Simulation summary

chalcopyrite magnesium silicon arsenide, gold atom occupying a silicon lattice site, site fraction 1/8 by LDA (remark: doubtful: it includes the strain energy of another functional's geometry) => substitution energy 2.2 eV